Q: What does LDA give for Sc2BiSe (R3m)?
A: The average DOS within approximately ±0.4 eV of the Fermi level is 0.617 states/eV per atom.

Task: estimate the r2SCAN result for Pb substituting for In in GdInO3 (P63cm) (1 in 6) (remark: doubtful: the cell isn't fully relaxed).
Answer: calculated maximum gap around the Fermi energy 1.010 eV and calculated highest occupied to lowest unoccupied eigenvalue gap 0.000 eV

Task: estimate the r2SCAN result for MgNb2Ir2 (P4/mbm).
Answer: a-axis lattice constant 7.651 Å and cell parameter along the c axis 2.956 Å

Task: estimate the PET-OMat-S (machine-learned potential) result for Sr_Yb in cubic Yb₄As₃ (I4̄3d, cubic) (1 in every 16 substituted).
Answer: energy of substitution 0.62 eV

Q: What does PBEsol give for orthorhombic PtK₂I₂Br₂ (Cmmm, orthorhombic)?
A: The ρ_calc is 4.514 g/cc, the mean nearest-neighbour distance is 2.748 Å, the a-axis lattice constant is 9.826 Å, the cell parameter along the b axis is 11.43 Å, the cell parameter along the c axis is 4.502 Å and the mean shortest distance from Br to any other atom is 2.437 Å.

Task: estimate the r2SCAN result for the (10-10) surface of CoPdSb2 (P-3m1) (6.8 Å film).
Answer: surface energy σ 0.95 J/m2

Task: estimate the PBEsol result for Ti5Ru3 (P4/mmm).
Answer: V/N 14.6 Å³/atom

Task: estimate the r2SCAN result for V_Ba⁰ in monoclinic Ba₂CN₂Br₂ (C2/m, monoclinic) (28-atom simulation cell).
Answer: mean radial displacement of the defect's first coordination shell (positive outward) 0.451 Å and largest displacement of a host atom 0.463 Å

Task: estimate the PBEsol result for the (10-10) surface of Sc3Ir2In3 (P-62m) (19.2 Å film).
Answer: surface energy σ 1.69 J/m2

Task: estimate the HSE06 result for orthorhombic Ti₂HfGeO₈ (Cmmm, orthorhombic).
Answer: absorption edge at α = 10 μm⁻¹ 4.634 eV, reflectance R at λ = 589 nm 15.00 %, refractive index n (λ = 589 nm) 2.264, optical extinction coefficient at a wavelength of 589 nm 0.000, refractive index n (λ = 193 nm) 1.967 and optical extinction coefficient at a wavelength of 193 nm 0.873

Task: estimate the rev-vdW-DF2 result for monoclinic BiScSb₂S₃Te₃ (Pm, monoclinic).
Answer: V/N 28.6 Å³/atom

Task: estimate the PBEsol result for rhombohedral ordered Mg₀.₄Cd₀.₆Te (R3m, rhombohedral).
Answer: formation energy -0.55 eV atom⁻¹

Task: estimate the r2SCAN result for a neutral Sn vacancy in Ti6PtSn (Pm-3) (32-atom cell, from the pure elements).
Answer: formation energy 4.20 eV

Q: What does SCAN+rVV10 give for cubic Pt₆Mg₂B (Fm3̄m, cubic)?
A: The average DOS within approximately ±0.4 eV of the Fermi level is 0.458 states/eV per atom.

Task: estimate the LDA result for Zn_Al in rock salt AlN (1 in every 16 substituted) (remark: doubtful).
Answer: net μ_spin per cell 0.220 μB and maximum site-projected spin moment 0.015 μB

Task: estimate the r2SCAN result for tetragonal PdCo₅Mn₄ (P4/mmm, tetragonal).
Answer: average DOS within approximately ±0.4 eV of the Fermi level 0.833 states/eV per atom, spin polarization near the Fermi level 12.47 % and maximum site-projected spin moment 3.316 μB